{"formula": "MgNi2Te3", "sg": "P6322", "xc": "LDA", "remark": "doubtful: it includes the strain energy of another functional's geometry", "energy of mixing from MgTe and NiTe in the P63/mmc structure [meV/atom]": 197.1}